Computed values

According to DFT-PBEsol, Ba3Br2Cl4 (Amm2) has a volume of 30.2 Å³ per atom. At the PET-OMAD-S (machine-learned potential) level, Mg2AuIn (P4/mmm) shows a volume of 19.2 Å³ per atom.